Calculated properties

With PET-MAD-S 1.6 (machine-learned potential), we obtain for Nb substituting for Ta (site 1 of 2) in Ta2WMoC4 (space group P3m1) (1 in 8) a substitution energy of -0.17 eV.
With PET-OMAD-S (machine-learned potential), we obtain for Ti_Zr (5-fold site) in zirconium nitride (Zr4N3) (space group P-1, triclinic) (1 in 16) a substitution energy of 0.37 eV.
With PET-OMAD-S (machine-learned potential), we obtain for Mo substituting for Nb in Ta5NbC6 (space group P-3m1) (1 in 4) a substitution energy of 1.51 eV.
With HSE06, we obtain for Cl_Br in InSb2O4Br (space group P4/mmm, tetragonal) (1 in 4) (remark: doubtful: it includes the strain energy of another functional's geometry) a substitution energy of -0.26 eV.
With PBEsol, we obtain for Ta_Al (next to 3 C) in Al8C3N4 (space group R-3m, rhombohedral) (1 in 24) a substitution energy of 0.85 eV.
Calculations on Cd_Ca (14-fold site) in intermetallic Ca5MgGa2 (space group Fmmm, orthorhombic) (1 in 20) with PBEsol yield a substitution energy of 0.02 eV.
Calculations on As_Fe (next to 4 Fe and 4 Ga) in D03 Fe3Ga (space group Fm-3m, cubic) (1 in 24) with PBEsol yield a substitution energy of 1.16 eV.
Calculations on Sn substituting for Bi in Pt5InBi (space group P4/mmm) (1 in 4) with AM05 (remark: doubtful: it includes the strain energy of another functional's geometry) yield a substitution energy of -1.11 eV.
With rVV10, we obtain for P substituting for Se (site 2 of 4) in TaMo4S6Se4 (space group Cm) (1 in 8) a substitution energy of 1.10 eV.
With PBEsol, we obtain for Sb_Te (next to 3 Cd and 1 Hg) in magnesium cadmium mercury telluride (MgCd2Hg4Te7) (space group Cm, monoclinic) (1 in 21) (remark: doubtful) a substitution energy of 1.25 eV.
Calculations on Re substituting for Mn (10-fold site) in MnRhBi3 (space group C2/m) (1 in 6) with PET-OMat-S (machine-learned potential) yield a substitution energy of 2.20 eV.
With LDA, we obtain for Au_Zn (site 2 of 2) in cadmium zinc sulfide (CdZn2S3) (space group P63mc, hexagonal) (1 in 16) (remark: doubtful: it includes the strain energy of another functional's geometry) a substitution energy of 2.59 eV.
Calculations on Se_Cl in sodium indium chloride (Na3InCl6) (space group R-3, rhombohedral) (1 in 18) with LDA (remark: doubtful: it includes the strain energy of another functional's geometry) yield a substitution energy of 3.27 eV.
Calculations on Bi_Ge in barium gallium aluminum germanide (Ba2Ga3Al4Ge) (space group P-4m2, tetragonal) (1 in 4) with PBEsol yield a substitution energy of 0.70 eV.
With MACE-MPA-0 (machine-learned potential), we obtain for Sb_Hg in HgZn4SeTe4 (space group R3m, rhombohedral) (1 in 4) a substitution energy of 1.09 eV.
Calculations on Bi_In (4-fold site) in intermetallic Pt3In7 (space group Im-3m, cubic) (1 in 28) with MACE-MPA-0 (machine-learned potential) yield a substitution energy of 0.60 eV.
Calculations on Ag_Cu in intermetallic MgCu2In (space group P63/mmc, hexagonal) (1 in 12) with r²SCAN yield a substitution energy of 0.08 eV.
Calculations on Gd_Ta in wolframite-type gallium tantalate (space group P2/c, monoclinic) (1 in 4) with PBEsol yield a substitution energy of 4.02 eV.
Calculations on Na_Li in cesium lithium bismuth bromide (CsLi2BiBr6) (space group R-3, rhombohedral) (1 in 6) with PET-OMat-S (machine-learned potential) yield a substitution energy of -0.05 eV.
With vdW-DF2, we obtain for Al_Sn in tin selenide (SnSe5) (space group C2/m, monoclinic) (1 in 6) (remark: doubtful: it includes the strain energy of another functional's geometry) a substitution energy of -1.03 eV.
Calculations on W substituting for V in VRh3 (space group Pm-3m) (1 in 8) with PBEsol yield a substitution energy of 0.46 eV.
With BEEF-vdW, we obtain for Sn substituting for Ga in AuAg4Ga (space group Amm2) (1 in 6) (remark: doubtful: it includes the strain energy of another functional's geometry) a substitution energy of 0.15 eV.
With r²SCAN, we obtain for Co_Fe in intermetallic MnFe2Ga3 (space group Cmmm, orthorhombic) (1 in 12) a substitution energy of 0.06 eV.
With r²SCAN, we obtain for Ag_Sb in Hf4Bi2SbP (space group P-3m1, trigonal) (1 in 4) (remark: doubtful) a substitution energy of 1.99 eV.